| Compound | Case | Theory | Remark | Energetically favoured defect charge with the Fermi level at the VB edge of bixbyite-type In₂O₃ [e] | Most stable charge state for EF at the bixbyite In₂O₃ CBM [e] |
|---|---|---|---|---|---|
| an O vacancy with 2 N in place of 2 O beside it near the interface of amorphous Al2O3 on bixbyite In2O3(001) | 0.0 Å into the bixbyite In2O3 from interface 1 | DFT-HSE06 | one site in one model; shallow levels aren't counted; involves a charge at which two N have bonded as N2 or its anion; includes a wider rearrangement of the stack; a charge that is stable in HSE06 wasn't tried in r2SCAN | 6 | 4 |